Simulation summary

| crystal | symmetry | case | functional | remark | result |
|---|---|---|---|---|---|
| intermediate of the gas-phase reaction RuCp2 + Si(OH)(OSiH3)3 → RuCp(OH) + Si(OSiH3)3(cyclo[CHCHCHCHCH]) | - | singlet, with both the old and the new bonds; second reactant: a molecular model of a lone silanol; surface modeled: silica | PW6B95-D3(BJ)//ωB97X-D3(BJ) | not checked against measurements | H − H(separated reactants) at 298 K 195.9 kJ mol⁻¹ |
| In-Zn-O in the amorphous phase (In:Zn at. ratio 1:3) | - | Zn atom (bonded to 4 O at 1.93 to 2.08 Å), pristine structure from quench run 5 | DFT (r2SCAN) | such values missed their lab check; a learned potential made the glass | C_Q(⁶⁷Zn) 32.9 MHz; asymmetry parameter η of the electric field gradient tensor 0.27 |
| InAlP2 | P-4m2 | germanium-for-phosphorus substitution | hybrid DFT (HSE06) | not checked against measurements | emission linewidth at room temperature for electron capture by the 0 charge state 0.31 eV |
| reaction Cu(hfac)2(g) + 2 [Al(CH3)2Cl]2(g) + 21/2 H2(g) → CuAl(s) + Al(hfac)(CH3)2(g) + 2 Al(CH3)Cl2(g) + CH3CCH(g) + C2H4(g) + 4 CH4(g) + 2 H2O(g) + 6 HF(g) | - | hfac: hexafluoroacetylacetonate | optB88-vdW//rev-vdW-DF2 | this method missed its lab check, putting depositions too far uphill | electronic energy of reaction -5.26 eV; thermodynamic driving force as ΔG of reaction at 200 °C, each gas at 1 bar -7.43 eV; thermodynamic driving force as ΔG of reaction at 300 °C, each gas at 1 bar -8.15 eV; thermodynamic driving force as ΔG of reaction at 400 °C, each gas at 1 bar -8.83 eV |
| CoCp2 adsorbed on Co/Si-terminated CoSi(100) precovered with 1.9 (Cp) per nm² | - | 1.56 nm² cell | RPBE//rev-vdW-DF2 | the same calculation in rev-vdW-DF2 missed its lab check on clean surfaces | energy of adsorption (negative = exothermic) 0.00 eV; adsorption energy relative to that on the clean surface (positive = destabilized) 0.28 eV |
| reaction Mo(CH2CHCH2)Cp(CO)2* → Mo(CH2CHCH2)Cp(CO)* + CO* on Mo(321) precovered with 10.8 O per nm² | - | A = 1.67 nm² | r2SCAN+rVV10//rev-vdW-DF2 | the same calculation in rev-vdW-DF2 missed its lab check on clean surfaces' barriers; the barrier may be far too high, as the path may not begin at the reactant's lowest pose; the saddle has no imaginary mode on a rigid slab; the clean surface was searched harder than the layer; it binds differently on the clean surface | change in transition-state energy from the clean surface, with both energies relative to the gas 5.96 eV |
| the reaction SiH2I2* → SiHI2* + H* on Ru/Si-terminated CsCl-type RuSi(110) precovered with 6.2 CO per nm² | - | 0.97 nm² cell | RPBE//rev-vdW-DF2 | - | reverse activation barrier from the separately adsorbed products 0.86 eV; transition-state energy referenced to the vapour-phase reactant 1.26 eV |
| InAs (001) (beta2(2x4) reconstruction, otherwise clean) | - | reaction Cl* → Cl(g) (desorption of a radical) at a surface In atom at the trench's edge, adjacent to a bare arsenic site, in-plane cell area 2.96 nm² | r2SCAN+rVV10 | not checked against measurements | desorption energy, ΔE_des 2.81 eV |
| an O dangling bond (backed by one Ge) near the interface of GeO2 on Ge(111) | - | 5.3 Å into the amorphous GeO2 from interface 2 | HISS | one site in one model; shallow levels aren't counted | stable charge q for EV ≤ EF ≤ EC of Ge -1 e |
| amorphous In-Ga-Zn oxide (In:Ga:Zn = 1:1:2) | - | O atom (bonded to 2 Ga and 1 Zn; 2.84 Å from the defect) at interstitial H (charge +1; as a hydroxyl; nearest metals Zn at 2.5 Å, Zn at 2.5 Å, In at 2.7 Å, In at 2.7 Å and In at 2.7 Å) | HSE06 on r2SCAN geometries | such values missed their lab check; a learned potential made the glass; includes a lasting rearrangement of the glass | C_Q (e²qQ/h) of ¹⁷O 4.89 MHz |
| a shorted capacitor of wurtzite Al0.67Sc0.33N (0001) between Ti-ended TiN(111) electrodes | - | 8 cation planes thick, ordered alloy with zigzag chains of the rarer cation, rock-salt TiN strained to fit the film, abrupt single-domain model, with 1/3 N removed and 1/3 O added for each outermost cation at its top interface, polarized away from the top interface, at the interface that the polarization points toward | r2SCAN+rVV10 | not checked against measurements; the electrode is strained by up to 5.6% | interlayer spacing between the last cation layer of the film and the first electrode layer 2.60 Å; interface-plane rumpling on the electrode side 0.21 Å; net charge of the nearer electrode half by Bader partitioning, normalised to interface area 0.00 e/nm²; ⟨q_Bader⟩ of the film's outermost N atoms -2.23 e; maximum height of the film's N atoms above its outermost cation plane -0.53 Å |
| monocation [Co(H3SiO4)(OH)(H2O)4]⁺ in water solution | - | octahedral, singlet, ligand bound by 1 O, protonated at O ×3; ligand, in any protonation state: silicate | B3LYP-D4/C-PCM with no outer waters | - | highest harmonic frequency 3809 cm^-1 |